{"compound": "β-Si3N4(0001) with 6.0 NH2 and 6.0 NH per nm²", "system": "etch step (*N)2SiF2 + CH2F2(g) → (*N)SiF3 + *N(CH2F) (CH2F2 breaking the Si-N back bond; once the site has reacted with 1 HF; the site also has a dative bond to *NH2), 1.50 nm² cell", "method": "r²SCAN+rVV10", "remark": "not checked against measurements", "E_ads of the reactant prior to reaction (more negative = stronger binding) [eV]": -0.40, "ΔE from the separated reactants to the product [eV]": -0.21}
{"compound": "OH-covered amorphous SiO2 (4.1 nm⁻²)", "system": "etch step (*O)3SiF + HCl(g) → (*O)2SiClF + *OH (HCl breaking the Si-O back bond), Si site, starting bonds (Å): F 1.58, O 1.60, O 1.61, O 1.63, cell 1.45 nm²", "method": "rev-vdW-DF2//r²SCAN+rVV10", "remark": "not checked against measurements; one patch of a glass that a learned potential made; one site of one small amorphous model; the reference surface relaxed to a lower form; the surface is metastable, as it has a lower form", "E_ads of the reactant prior to reaction (more negative = stronger binding) [eV]": -0.29, "ΔE from the separated reactants to the product [eV]": -0.68}
{"compound": "H-terminated Si(001)-(2×1) with a subsurface P neighbour (one atom, just below the reaction site)", "system": "reaction SiH4(g) + H* → SiH3* + H2(g) (exchange with a surface group; the molecule's Si atom gives one of its own H atoms to the leaving group, and takes the surface's) at a surface Si atom, 2.36 nm² simulation cell", "method": "rev-vdW-DF2//r²SCAN+rVV10", "remark": "not checked against measurements", "adsorption energy before reaction, E(adsorbed) − E(separated) [eV]": -0.20, "energy of the separated products relative to the separated reactants [eV]": -0.20, "product-complex energy relative to the separated reactants (products adsorbed, not yet desorbed) [eV]": -0.23, "energy cost of desorbing the gaseous product from the surface [eV]": 0.03}
{"compound": "otherwise H-covered Si(001)-2×1", "system": "reaction SiH2Cl2(g) → SiH2Cl* + Cl* (dissociative adsorption; SiH2Cl goes to the C atom and Cl to the Si atom) at the two atoms of one dimer (bare Si and bare C), 2.36 nm² cell", "method": "RPBE//r²SCAN+rVV10", "remark": "not checked against measurements", "adsorption energy before reaction, E(adsorbed) − E(separated) [eV]": 0.34, "ΔE_rxn from the separated reactants to the product [eV]": -1.35}